Simulation summary

[ωB97M-V/SMD//B3LYP-D4] aqueous In(OH)2(H2O)-PH2 + OH⁻ reaction (In–P cleavage, InP cluster model), microsolvated by 4 additional H2O, c(etchant) = 1 mol/L, bond hydrolysis (remark: this method missed its lab check; the change with temperature is unreliable; the metal has fewer neighbors than in many solids, so may react far more easily than its film; the metal may hold too few waters; ωB97M-V's barriers on metals are below measured ones): Gibbs free energy of activation ΔG‡ at 80 °C for the greatest climb from the reactants or any previously reached minimum = 99.4 kJ mol⁻¹, log10 of the pseudo-first-order Eyring rate constant per bond in s⁻¹ at 80 °C and 1 mol/L etchant = -1.8
[ωB97M-V/SMD//B3LYP-D4] aqueous cleavage of the Si-B bond of SiH2(OH)-BH3⁻ (a cluster model of boron-doped silicon) by HF with H3O⁺, 3 more waters included explicitly, 1 mol dm⁻³ etchant with its components already associated, proceeds directly with no adduct (remark: this method missed its lab check; the change with temperature is unreliable): Gibbs free energy of activation ΔG‡ at 80 °C for the greatest climb from the reactants or any previously reached minimum = 75.4 kJ mol⁻¹, decadic logarithm of the Eyring–Polanyi rate per bond in s⁻¹ at 80 °C with the pre-formed etchant complex at 1 mol dm⁻³ = 1.7
[ωB97M-V/SMD//B3LYP-D4] aqueous-phase Si–N bond cleavage by H2O, assisted by H3PO4, at the Si(NH2)2-NH linkage of the ring Si(NH2)2NH(SiH2NH)3 (cluster model of silicon nitride), 3 additional explicit water molecules, 1 M etchant, associative mechanism (remark: this method missed its lab check; the change with temperature is unreliable; probably overstates the barrier, as another protonated group would leave first; another path, with a much lower barrier, may be taken instead; ωB97M-V's Si-N barriers are far below those from measured etch rates): Gibbs free energy of activation ΔG‡ at 80 °C for the greatest climb from the reactants or any previously reached minimum = 53.9 kJ mol⁻¹, log10 of the pseudo-first-order Eyring rate constant per bond in s⁻¹ at 80 °C and 1 mol/L etchant = 4.9, Gibbs free energy of activation ΔG‡ at 160 °C for the greatest climb from the reactants or any previously reached minimum = 55.3 kJ mol⁻¹, log10 of the pseudo-first-order Eyring rate constant per bond in s⁻¹ at 160 °C and 1 mol/L etchant = 6.3
[ωB97M-V/SMD//B3LYP-D4] the aqueous cleavage of the Si-Si bond of SiF3-Si(SiH3)(GeH3)2 (a cluster model of SiGe) by water, 3 further explicit waters, in pure water, associative path (remark: this method missed its lab check; the change with temperature is unreliable): Gibbs free energy of activation ΔG‡ at 80 °C for the greatest climb from the reactants or any previously reached minimum = 82.3 kJ mol⁻¹, log10 of the per-bond transition state theory rate in s⁻¹ at 80 °C in pure H2O = 0.7, Gibbs free energy of activation ΔG‡ at 160 °C for the greatest climb from the reactants or any previously reached minimum = 95.7 kJ mol⁻¹, log10 of the per-bond transition state theory rate in s⁻¹ at 160 °C in pure H2O = 1.4
[ωB97M-V/SMD//B3LYP-D4] Si-H cleavage by NH2O⁻(aq) in Si(SiH3)2(OH)-H (cluster model for Si), 3 additional explicit water molecules, 1 M etchant, associative mechanism (remark: this method missed its lab check; the change with temperature is unreliable): Gibbs free energy of activation ΔG‡ at 80 °C for the greatest climb from the reactants or any previously reached minimum = 54.7 kJ mol⁻¹, log10 of the pseudo-first-order Eyring rate constant per bond in s⁻¹ at 80 °C and 1 mol/L etchant = 4.8
[ωB97M-V/SMD//B3LYP-D4] aqueous cleavage of the Si-O bond of SiF-O at a corner of the cube Si8O12, whose other corners bear H (a cluster model of SiO2) by HF with H3O⁺, 1 M pre-complexed etchant, +3 explicit H2O, associative route (remark: this method missed its lab check; the change with temperature is unreliable): Gibbs free energy of activation ΔG‡ at 80 °C for the greatest climb from the reactants or any previously reached minimum = 87.0 kJ mol⁻¹, decadic logarithm of the Eyring–Polanyi rate per bond in s⁻¹ at 80 °C with the pre-formed etchant complex at 1 mol dm⁻³ = 0.0
[ωB97M-V/SMD//B3LYP-D4] cleavage of the Ge–Ge bond in GeH2(GeH3)-GeH3 (Ge cluster model) by HF in aqueous solution, direct reaction in 1 M etchant without forming an adduct, 4 extra explicit solvent waters (remark: this method missed its lab check; the change with temperature is unreliable; a structure keeps a stray imaginary mode; ωB97M-V's barriers for Ge and SiGe are far above those from measured etch rates): Gibbs free energy of activation ΔG‡ at 80 °C for the greatest climb from the reactants or any previously reached minimum = 161.0 kJ mol⁻¹, log10 of the pseudo-first-order Eyring rate constant per bond in s⁻¹ at 80 °C and 1 mol/L etchant = -10.9
[ωB97M-V/SMD//B3LYP-D4] SiON wet-etch step in which OH⁻ cleaves the Si-O bond of the model cluster Si(OSiH3)2(NH2)-OSiH3 in water, 3 additional explicit water molecules, 1 M etchant, associative mechanism (remark: this method missed its lab check; the change with temperature is unreliable; probably overstates the barrier, as another protonated group would leave first): overall free-energy barrier ΔG‡ (80 °C, largest climb from the reactants or any earlier minimum, even an off-pathway one) = 56.9 kJ mol⁻¹
[ωB97M-V/SMD//B3LYP-D4] the aqueous cleavage of the Zr-O bond of Zr(OH)3-OZr(OH)3 (a cluster model of ZrO2) by HF2⁻, 4 further explicit waters, etchant at 1 mol/L, a path on which the metal first binds the new group (remark: this method missed its lab check; the change with temperature is unreliable; the metal has fewer neighbors than in many solids, so may react far more easily than its film; the metal may hold too few waters; ωB97M-V's barriers on metals are below measured ones; forms with a further bridge, which can be much lower, were left out): Gibbs free energy of activation ΔG‡ at 80 °C for the greatest climb from the reactants or any previously reached minimum = 58.6 kJ mol⁻¹, log10 of the pseudo-first-order Eyring rate constant per bond in s⁻¹ at 80 °C and 1 mol/L etchant = 4.2
[ωB97M-V/SMD//B3LYP-D4] oxidation of the Si-C bond in Si(OSiH3)(OH)2-CH3 (a low-k organosilicate cluster model) by HO2⁻ in aqueous solution, reactants plus 3 explicit H2O, etchant conc. 1 M, multistep oxidative route (remark: this method missed its lab check; the change with temperature is unreliable; probably too high, as this functional overestimates saddles with a long O-O bond): Gibbs free energy of activation ΔG‡ at 80 °C for the greatest climb from the reactants or any previously reached minimum = 131.5 kJ mol⁻¹, log10 of the pseudo-first-order Eyring rate constant per bond in s⁻¹ at 80 °C and 1 mol/L etchant = -6.6
[ωB97M-V/SMD//B3LYP-D4] Si–N bond scission by N(CH3)4⁺/OH⁻ in water for the Si(NH2)2(OH)-N(SiH3)2 cluster model of silicon nitride, 1 M pre-complexed etchant, +3 explicit H2O, associative route (remark: this method missed its lab check; the change with temperature is unreliable; ωB97M-V's Si-N barriers are far below those from measured etch rates): Gibbs free energy of activation ΔG‡ at 80 °C for the greatest climb from the reactants or any previously reached minimum = 61.8 kJ mol⁻¹, decadic logarithm of the Eyring–Polanyi rate per bond in s⁻¹ at 80 °C with the pre-formed etchant complex at 1 mol dm⁻³ = 3.7
[ωB97M-V/SMD//B3LYP-D4] Zr(OH)3-NHZr(OH)3 + HF/H3O⁺ reaction (aq, Zr–N cleavage, cluster model of oxidized Zr nitride surface), via initial addition of the incoming ligand to the metal, 1 M etchant as a preformed complex, 3 added explicit waters (remark: this method missed its lab check; the change with temperature is unreliable; the metal has fewer neighbors than in many solids, so may react far more easily than its film; the metal may hold too few waters; ωB97M-V's barriers on metals are below measured ones; forms with a further bridge, which can be much lower, were left out): Gibbs free energy of activation ΔG‡ at 80 °C for the greatest climb from the reactants or any previously reached minimum = 51.7 kJ mol⁻¹, decadic logarithm of the Eyring–Polanyi rate per bond in s⁻¹ at 80 °C with the pre-formed etchant complex at 1 mol dm⁻³ = 5.2
[ωB97M-V/SMD//B3LYP-D4] the aqueous cleavage of the Si-O bond of Si(OH)3-OSi(OSiH3)3 (a cluster model of SiO2) by H3PO4, 3 further explicit waters, etchant at 1 mol/L, associative path (remark: this method missed its lab check; the change with temperature is unreliable): Gibbs free energy of activation ΔG‡ at 80 °C for the greatest climb from the reactants or any previously reached minimum = 76.5 kJ mol⁻¹, log10 of the pseudo-first-order Eyring rate constant per bond in s⁻¹ at 80 °C and 1 mol/L etchant = 1.6, Gibbs free energy of activation ΔG‡ at 160 °C for the greatest climb from the reactants or any previously reached minimum = 94.2 kJ mol⁻¹, log10 of the pseudo-first-order Eyring rate constant per bond in s⁻¹ at 160 °C and 1 mol/L etchant = 1.6
[ωB97M-V/SMD//B3LYP-D4] H2O2-induced Ge–Ge bond oxidation in a GeH2(GeH3)-GeH3 cluster modeling elemental Ge under aqueous conditions, 2 additional explicit water molecules, 1 M etchant, single-step oxidation (remark: this method missed its lab check; the change with temperature is unreliable; ωB97M-V's barriers for Ge and SiGe are far above those from measured etch rates): Gibbs free energy of activation ΔG‡ at 80 °C for the greatest climb from the reactants or any previously reached minimum = 176.1 kJ mol⁻¹, log10 of the pseudo-first-order Eyring rate constant per bond in s⁻¹ at 80 °C and 1 mol/L etchant = -13.2
[ωB97M-V/SMD//B3LYP-D4] aqueous-phase Si–N bond breaking by H3PO4 in silicon nitride modeled by the Si(OH)3-NH2 cluster, no additional explicit H2O molecules, 1 mol/L etchant, associative route (remark: this method missed its lab check; the change with temperature is unreliable; ωB97M-V's Si-N barriers are far below those from measured etch rates): Gibbs free energy of activation ΔG‡ at 80 °C for the greatest climb from the reactants or any previously reached minimum = 20.2 kJ mol⁻¹, log10 of the pseudo-first-order Eyring rate constant per bond in s⁻¹ at 80 °C and 1 mol/L etchant = 9.9, Gibbs free energy of activation ΔG‡ at 160 °C for the greatest climb from the reactants or any previously reached minimum = 17.8 kJ mol⁻¹, log10 of the pseudo-first-order Eyring rate constant per bond in s⁻¹ at 160 °C and 1 mol/L etchant = 10.8
[ωB97M-V/SMD//B3LYP-D4] H3O⁺-assisted cleavage of the Ti–O bond by HF in water for the TiF3-OTi(OH)3 cluster model of TiO2, via initial addition of the incoming ligand to the metal, 1 M etchant as a preformed complex, 3 added explicit waters (remark: this method missed its lab check; the change with temperature is unreliable; the metal has fewer neighbors than in many solids, so may react far more easily than its film; the metal may hold too few waters; ωB97M-V's barriers on metals are below measured ones; forms with a further bridge, which can be much lower, were left out): Gibbs free energy of activation ΔG‡ at 80 °C for the greatest climb from the reactants or any previously reached minimum = 50.3 kJ mol⁻¹, decadic logarithm of the Eyring–Polanyi rate per bond in s⁻¹ at 80 °C with the pre-formed etchant complex at 1 mol dm⁻³ = 5.4